A Ti atom (in Cl3Ti; bonded to 3 Cl, and to 3 O of the surface) of the adsorbed product of the step O-H* + TiCl4 → O-TiCl3* + HCl on hydroxylated MgO(111), with 13.1 bridging OH per nm² (coverage 1.09 per nm²) was studied in r²SCAN+rVV10 (remark: the product may have lower forms), where its shortest Ti–Cl bond length equals 2.29 angstrom, its maximum Ti–Cl bond length equals 2.46 angstrom, its shortest Ti–O bond length to the surface equals 1.77 angstrom, its max. Ti-O bond length (adsorbate-substrate) equals 2.18 angstrom and its vertical distance above the highest heavy atom of the adsorbate-free surface equals 1.4 angstrom.